β-Si3N4 in P63/m, interstitial Ti, net spin 2 μB at charge 0 and 1 μB at charge -1, in a metastable form at charge 0
functional: r2SCAN meta-GGA
remark: one charge is never the lowest (negative U); from an extrapolated curve; such barriers missed their lab check, and real ones can be far lower
classical thermal barrier for hole capture from the 1D configuration-coordinate model, starting charge state -1: 1.83 eV

diamond cubic Si in Fd-3m, Se on Si's site next to a vacancy of Si, net spin 1 μB at charge +1 and 2 μB at charge 0
functional: DD-r2SCAN
remark: the spin is unsure; the carrier changes its orbital on the way; from an extrapolated curve; such barriers missed their lab check, and real ones can be far lower
classical barrier to electron trapping by the defect in charge state +1, from configuration-coordinate curves: 0.34 eV
classical thermal barrier for hole capture from the 1D configuration-coordinate model, starting charge state 0: 0.14 eV

baddeleyite-type HfO₂, substitutional Be impurity at the Hf site, net magnetization 1 μB (q = -1), 0 μB (q = -2)
functional: r2SCAN meta-GGA
remark: it has rearranged away from the named sites; one charge is never the lowest (negative U); such barriers missed their lab check, and real ones can be far lower
classical barrier to electron trapping by the defect in charge state -1, from configuration-coordinate curves: 1.36 eV

α-quartz SiO₂ in P3₂21, no. 154, substitutional Cd impurity at the Si site, net magnetization 1 μB (q = -1), 0 μB (q = -2)
functional: HISS
remark: the carrier changes its orbital on the way; from an extrapolated curve; such barriers missed their lab check, and real ones can be far lower
classical thermal barrier for hole capture from the 1D configuration-coordinate model, starting charge state -2: 1.31 eV

4H-SiC in P6₃mc, no. 186, carbon–silicon divacancy (v_C–v_Si), Si on h and C on k, m = 2 μB at charge 0, m = 1 μB at charge -1, q = -1 in a metastable configuration
functional: r2SCAN meta-GGA
remark: the spin is unsure; from an extrapolated curve; such barriers missed their lab check, and real ones can be far lower
classical barrier to electron trapping by the defect in charge state 0, from configuration-coordinate curves: 0.38 eV

monoclinic InGaZnO₄ in P2/m, no. 10, gallium–oxygen divacancy (v_Ga–v_O), ordered cations, at the O site with nearest neighbours 2 Ga + 2 Zn (d_avg = 1.99 Å), spin moment 2 μB in the +1 charge state and 1 μB in the 0 charge state
functional: DD-r2SCAN
remark: one charge is never the lowest (negative U); from an extrapolated curve; such barriers missed their lab check, and real ones can be far lower
classical barrier to electron trapping by the defect in charge state +1, from configuration-coordinate curves: 0.28 eV
classical thermal barrier for hole capture from the 1D configuration-coordinate model, starting charge state 0: 0.08 eV

wurtzite GaN in P6₃mc, no. 186, substitutional Ge impurity at the N site, net spin moment: 0 μB for charge +5, 1 μB for charge +4, metastable defect configuration for charge +5
functional: HSE06 hybrid DFT
remark: it has rearranged away from the named sites; the same atoms are lower as another defect; one charge is never the lowest (negative U); an unsure charge correction; one charge would lose its carrier to a band; such barriers missed their lab check, and real ones can be far lower
classical thermal barrier for hole capture from the 1D configuration-coordinate model, starting charge state +4: 0.18 eV
Marcus barrier for hole capture in charge state +4: 0.17 eV